DD-RSH-CAM run on GaN (gallium nitride), tungsten at the gallium position (remark: further charges may be stable) finished: zero-phonon energy for electron capture at a centre of charge +3 = 1.88 eV, reorganisation energy λ for electron capture by a centre of charge +3 = 0.61 eV, mean energy of the phonons coupled to electron capture by a center of charge +3 = 94 meV, lower-bound estimate of the Huang–Rhys parameter S for electron trapping in charge state +3 = 6.5, classical nonradiative multiphonon (NMP) barrier for electron capture in charge state +3 = 0.66 eV, E_em (radiative e⁻ capture, initial charge +3) = 1.27 eV
hybrid DFT (HSE06) run on rhombohedral barium titanate, lanthanum at the titanium position (remark: further charges may be stable) finished: zero-phonon energy for electron capture at a centre of charge 0 = 3.65 eV, reorganisation energy λ for electron capture by a centre of charge 0 = 1.28 eV, mean energy of the phonons coupled to electron capture by a center of charge 0 = 52 meV, lower-bound estimate of the Huang–Rhys parameter S for electron trapping in charge state 0 = 24.7, classical nonradiative multiphonon (NMP) barrier for electron capture in charge state 0 = 1.09 eV, E_em (radiative e⁻ capture, initial charge 0) = 2.37 eV